Q: What does LAK ΔSCF on r2SCAN geometries give for an O atom (neighbours Ga at 1.81 Å (which has 4 O), Zn at 1.93 Å (4 O), Zn at 1.95 Å (4 O)) in InGaZnO$_{4}$ in a low-density amorphous state at 5.24 g/cm³ (defect-free, quenched sample 5) (remark: not checked against measurements; a learned potential made the glass)?
A: The O 1s chemical shift in binding energy, referenced to the average of all O sites in the defect-free film is -0.63 eV.